Computed values

We ran r2SCAN meta-GGA on Ca2Rh (Fm-3m) and found that its magnetic moment is 0.00 μB per atom.

When Mg6TiO8 (magnesium titanium oxide) (Fm-3m) is calculated with r2SCAN+U, the magnetic moment is 0.00 μB per atom.